Task: estimate the DFT-r2SCAN result for an As-for-O substitution (AsO) in C-type dysprosium oxide.
Answer: Q_Bader(As), q = +7 2.69 e